Computed values

Crystal; System; Functional; Remark; Result
Cl-covered Si(001)-2×1; reaction SiH3(g) + Cl* → SiH3Cl(g) (abstraction by a radical) at a surface Si atom, 2.36 nm² cell; HSE06-D3(BJ)//r2SCAN+rVV10 with a CCSD(T) cluster correction; "r2SCAN+rVV10 missed its lab check on barriers; a barrierless path may exist"; "Ea (relative to the adsorbed state) 0.29 eV; apparent activation energy (TS relative to the separated reactants) 0.14 eV; barrier for the back reaction of the adsorbed products 0.97 eV; maximum uphill energy along the full pathway through desorption, from any state to any later one 0.29 eV"
amorphous indium gallium zinc oxide with an atomic ratio of In:Ga:Zn = 1:3:2; Ga atom (bonded to 4 O at 1.83 to 1.91 Å), pristine, quenched model 2; HSE06 on r2SCAN geometries; "such values missed their lab check; a learned potential made the glass"; ⁷¹Ga quadrupole coupling constant (C_Q) -15.5 MHz